Calculated properties

[DD-RSH-CAM] rock-salt PbSe (Fm-3m), Sn on Se's site: distance from the Sn atom to its nearest neighbour, Se (charge +4) = 2.70 Å, displacement of the Sn atom from the lattice site (charge +4) = 2.14 Å, distance from the Sn atom to its nearest neighbour, Pb (charge -2) = 3.01 Å, displacement of the Sn atom from the lattice site (charge -2) = 0.00 Å